Simulation summary

At the HSE06 on r2SCAN+rVV10 geometries level, GaN with dual cation substitution by Zn (8.33%) and Ti (8.33%) in the layered-hexagonal (h-BN-type) phase, layers held planar (on a wurtzite-phase (0001) template at 0% epitaxial strain, single quasirandom Ga40Zn4Ti4N48 supercell) (remark: not checked against measurements) shows a valence band maximum relative to that of the wurtzite film, aligned at the anions of 0.27 eV and an energy of the lowest unoccupied state measured from the wurtzite film's, with the anions as the common reference of 0.42 eV.